First-principles data

compound & space group & system & theory & E(ε) − E(0) [meV atom⁻¹] & uniaxial stress (tension positive) [GPa] \\
\hline
LaInO$_{3}$ & P6$_{3}$/mmc & uniaxial strain ε = -1% along [11$\bar{2}$0] & vdW-DF3-opt1 & 0.673 & -1.313 \\